First-principles data

Calculations on MoWCrPdN [Pmmm] with MACE-MPA-0 (machine-learned potential) yield an energy relative to the composition-weighted average of Mo2CrPdN and W2CrPdN in their P4/mmm forms of -1.236 meV/atom.